Computed values

Within HSE06, SbAsTeSe2 (R3m) is found to have a theoretical E<sub>gap</sub> of 0.53 eV.